Simulation summary

A N-for-C substitution in TaTi<sub>3</sub>C<sub>2</sub> (space group No. 194) (1 in 16) was studied in vdW-DF3-opt1, where its average DOS within approximately ±0.4 eV of the Fermi level equals 0.603 states/eV per atom.

Within GGA-PBEsol, ordered Hg<sub>0.6</sub>Zn<sub>0.4</sub>Te (space group No. 119) (remark: without LO-TO splitting) is found to have a maximum zone-center phonon frequency (no LO-TO splitting) of 179 cm^-1.

A neutral W-on-Nb antisite defect in W<sub>2</sub>NbZrN<sub>4</sub> (space group No. 187) (32-atom cell) was studied in r²SCAN+SOC, where its average DOS within approximately ±0.4 eV of the Fermi level equals 0.308 states/eV per atom.

Within LDA, AlCuAu (space group No. 40) (remark: doubtful) is found to have an average DOS within approximately ±0.4 eV of the Fermi level of 0.253 states/eV per atom.